BaAl2Ge2O8 (space group P-3) by DFT-PBEsol -> formation energy per atom -2.49 eV/atom
LiZrIrSn (space group F-43m) by hybrid DFT (HSE06) -> formation energy per atom -0.95 eV/atom
CdTlAs3O6 (space group R3) by DFT (r2SCAN) -> static dielectric constant κ 9.1
ZrMoSe4 (space group P-6m2) by DFT (LDA) -> compression modulus 48 GPa
BeHgSi2P4 (space group I-4) by hybrid DFT (HSE06) -> cell volume per atom 18.7 Å^3/atom
Ga3Al2AsSb4 (space group R3m), under uniaxial strain of -0.8% in the [0001] direction by rev-vdW-DF2 -> electronic DOS in a window of about ±0.2 eV centered on the Fermi energy 0.044 states/eV per atom
Ba2AuAs (space group Fm-3m), cell parameters taken from Ba2AuSb by DFT-PBEsol (remark: without LO-TO splitting) -> top zone-centre optical mode 84 cm⁻¹
CrSn4 (space group Im-3m), cell parameters taken from CrAl4 by MACE-MPA-0 (machine-learned potential) (remark: without LO-TO splitting) -> top zone-centre optical mode 446 cm⁻¹
TiTa2Ru (space group F-43m), at 9 GPa by DFT (r2SCAN) -> lowest q = 0 optical phonon frequency ν_opt (minus sign if imaginary) 177.6 cm⁻¹
PoGa2Se4 (space group I4/m) by DFT-PBEsol -> lowest q = 0 optical phonon frequency ν_opt (minus sign if imaginary) 77.45 cm⁻¹, average ε∞ 10.44, directionally averaged long-wavelength refractive index 3.231, birefringence Δn (ne − no) -0.443
Li2RhGa (space group F-43m) by hybrid DFT (HSE06) -> calculated Eg 0.00 eV
Li2MnSnSe4 (space group I-4), (001) biaxial strain, ε = +1.5% by SCAN -> highest spin magnetic moment among all atomic sites 4.395 Bohr magnetons